DFT results

Task: estimate the DFT-PBEsol result for ZrAuIn (F-43m).
Answer: heat of formation -0.54 eV per atom

Q: What does r2SCAN+D3(BJ) give for NiPtS₄ (C2/m, #12)?
A: The heat of formation is -0.45 eV per atom.

Task: estimate the DFT-r2SCAN result for Pb3ZrTi2O9 (P4mm).
Answer: heat of formation -2.59 eV per atom

Task: estimate the DFT-PBEsol result for Be₂ZnMgSe₄ (I-4, #82).
Answer: heat of formation -0.84 eV per atom

Q: What does DFT-r2SCAN give for MnKSe₂ (I-4m2, #119)?
A: The heat of formation is -0.99 eV per atom.

Q: What does DFT (LDA) give for Zn₂HgS₂Se (Imm2, #44) (remark: doubtful: it includes the strain energy of another functional's geometry)?
A: The heat of formation is -0.54 eV per atom.

Task: estimate the r2SCAN+rVV10 result for Zr3InC (Pm-3m).
Answer: heat of formation -0.68 eV per atom

Task: estimate the DFT-r2SCAN result for Sn₃SSe₃Te₂ (P3m1, #156) (remark: doubtful: it includes the strain energy of another functional's geometry).
Answer: heat of formation -0.29 eV per atom